formula  symmetry  case  theory  calculated band-gap energy [eV]
(101)-oriented TiNb2Ga4 surface  #139  4.2 Å thick film  HSE  0.0